Calculated properties

Tl3LaNp2S6 (space group C2/m) by r²SCAN+rVV10 -> m_e* 2.00 mₑ
CaK6I8 (space group Fm-3m) by r²SCAN+rVV10 -> m_e* 0.36 mₑ
SnAg2SrSe2S2 (space group C2) by r²SCAN+rVV10 -> m_e* 0.28 mₑ
LiNaTeSe3 (space group P2_1/m) by r²SCAN+rVV10 -> m_e* 0.24 mₑ
CuCdF4 (space group I4/mcm) by r2SCAN -> m_e* 45.00 mₑ
NiCsO2 (space group C2/m) by r²SCAN+U -> m_e* 9.20 mₑ
V2Zn4O9 (space group P2_1) by r2SCAN -> m_e* 4.30 mₑ
BiLiKCs (space group R3m) by r²SCAN+rVV10 -> m_e* 0.13 mₑ
AlLiFr2As2 (space group Ibam) by r²SCAN+rVV10 -> m_e* 0.18 mₑ
La3GdZr4O14 (space group R-3m) by r2SCAN -> m_e* 4.10 mₑ
Ag2RhV2S6 (space group P-1) by r2SCAN -> m_e* 3.90 mₑ
InMgYCl6 (space group P-31c) by r²SCAN+rVV10 -> m_e* 2.80 mₑ
UI3Cl (space group C2/m) by r²SCAN+rVV10 -> m_e* 2.80 mₑ
perovskite URbO3 by r²SCAN+U -> m_e* 1.90 mₑ
RhY7Br12 (space group R-3) by r²SCAN+rVV10 -> m_e* 3.50 mₑ
Ba2AlSbSe5 (space group Cmc21) by r²SCAN+rVV10 -> m_e* 0.62 mₑ
Gd2W3O12 (gadolinium tungstate) (space group Pbcn) by r2SCAN -> m_e* 2.50 mₑ
TcCa2NaN4 (space group Pmn2_1) by r2SCAN -> m_e* 2.10 mₑ
MgTe6O13 (space group R-3) by r2SCAN -> m_e* 4.50 mₑ
PbBiO5P (space group P-1) by r2SCAN -> m_e* 0.73 mₑ
MgWO4 (magnesium tungstate) (space group C2/c) by r2SCAN -> m_e* 4.70 mₑ
BaFe2P2O7F2 (space group Pmmn) by r²SCAN+U -> m_e* 15.00 mₑ
Ca2TeS (space group R-3m) by r²SCAN+rVV10 -> m_e* 0.40 mₑ
SnS (tin monosulfide) (space group Cmcm) by r²SCAN+rVV10 -> m_e* 0.44 mₑ; vs experiment: SnS (Pnma): electron mass 0.45 m_e (density-of-states, approximate)